First-principles data

At the DFT (r2SCAN) level, monoclinic copper diphosphide [P21/c, #14] (+2.4% uniaxial strain along [010]) shows a lowest zone-center optical phonon frequency (negative if imaginary) of 87.34 1/cm.
At the DFT (LDA) level, tetragonal N2TeTh2 [I4/mmm, #139] shows a lowest zone-center optical phonon frequency (negative if imaginary) of 71.58 1/cm, a mean electronic dielectric constant ε_∞ of 10.22, an orientationally averaged refractive index in the long-wavelength limit of 3.197 and a signed birefringence (n_ε − n_ω) of -0.307.
At the MACE-MPA-0 (machine-learned potential) level, cubic AgAuCd2 [Fm-3m, #225] shows a lowest zone-center optical phonon frequency (negative if imaginary) of 74.28 1/cm.
At the PET-OMAD-S (machine-learned potential) level, D022 Ga3Ta shows a lowest zone-center optical phonon frequency (negative if imaginary) of 95.38 1/cm.
According to DFT-PBEsol, trigonal magnesium orthosilicate [P-3m1, #164] (+3% biaxial strain in the (10-10) plane, other dimensions held) has a lowest zone-center optical phonon frequency (negative if imaginary) of 141.0 1/cm.
According to MACE-MPA-0 (machine-learned potential), NbWO5 [I4mm] has a lowest zone-center optical phonon frequency (negative if imaginary) of -301.9 1/cm.
According to RPBE, tetragonal ordered Cd0.5Hg0.5Se [P-4m2, #115] has a lowest zone-center optical phonon frequency (negative if imaginary) of 28.99 1/cm.
At the DFT-PBE level, orthorhombic H2NbSc [Pmmm, #47] (+1.2% biaxial strain in the (100) plane) shows a lowest zone-center optical phonon frequency (negative if imaginary) of 143.3 1/cm.
At the DFT-PBE level, HfSiSe [P4/nmm] (+2% biaxial strain in the (001) plane) shows a lowest zone-center optical phonon frequency (negative if imaginary) of 87.92 1/cm.
At the CHGNet 0.3.0 (machine-learned potential) level, a sheet of MoTe2 (+1% biaxial strain in its plane) shows a lowest zone-center optical phonon frequency (negative if imaginary) of 89.41 1/cm.
At the DFT-PBE level, rhombohedral bismuth [R-3m, #166] shows a lowest zone-center optical phonon frequency (negative if imaginary) of 74.28 1/cm.
At the SevenNet-l3i5 (machine-learned potential) level, Cs2TaNbO6 [Pmm2] shows a lowest zone-center optical phonon frequency (negative if imaginary) of 50.10 1/cm.
According to PET-OMAD-S (machine-learned potential), hexagonal molybdenum disilicide has a lowest zone-center optical phonon frequency (negative if imaginary) of 184.3 1/cm.
At the DFT-PBEsol level, trigonal Al3As2Sb [P3m1, #156] (-0.75% uniaxial strain along [0001]) shows a lowest zone-center optical phonon frequency (negative if imaginary) of 49.50 1/cm.
According to DFT (LDA), MoCu [P4/mmm] has a lowest zone-center optical phonon frequency (negative if imaginary) of 167.5 1/cm.
According to PET-OMat-S (machine-learned potential), monoclinic Al3N8Y5 [C2/m, #12] has a lowest zone-center optical phonon frequency (negative if imaginary) of -116.3 1/cm.